Simulation summary

a 5-layer stack of MoS2 in AbA BaB AcA BaB AbA stacking, sites lettered from the bottom, anions in capitals
functional: LDA
remark: not checked against measurements
vertical distance between the adjacent surface atomic planes of layers 1 and 2, counted from the bottom: 2.926 Å
vertical distance between the adjacent surface atomic planes of layers 2 and 3, counted from the bottom: 2.897 Å
vertical distance between the adjacent surface atomic planes of layers 3 and 4, counted from the bottom: 2.897 Å
vertical distance between the adjacent surface atomic planes of layers 4 and 5, counted from the bottom: 2.926 Å